O vacancy near the amorphous Al2O3/amorphous InGaZn4O7 interface, 3.9 Å into the amorphous Al2O3 from interface 2, at a site bonded to 4 Al; HSE06 (remark: one site in one model; one charge is only metastable; a nearby site is lower; a lower state of another sort isn't counted; a lower structure may be missing; this method missed its lab check; includes rebonding); Franck–Condon (vertical) transition level from charge +1 to +2, above E_v of a-InGaZn4O7: 1.52 eV; energy gained by relaxing the defect in charge state +2 from the geometry of charge state +1: 2.67 eV; configuration-coordinate difference ΔQ between the +2 and +1 charge states: 11.5 amu^½ Å